Crystal & Symmetry & System & Functional & Remark & CBM depth below vacuum [eV] \\
\hline
(112̄0)-oriented BaSrNF surface & R3m & 5.8 Å slab & PBE+D4 & - & 1.9 \\
(112̄0)-oriented ZrSiC₂ surface & P3m1 & 8.2 Å slab & rev-vdW-DF2 & doubtful: the cells may differ in a second way, such as a distortion that only some of them made, so their differences needn't come from the stated change & 3.4 \\